When monoclinic PbCd2SeS2 [Cm] is calculated with TPSS (remark: doubtful: it includes the strain energy of another functional's geometry), the energy of mixing from PbCd2S3 and PbCd2Se3 in the Imm2 structure is 1.519 meV/atom.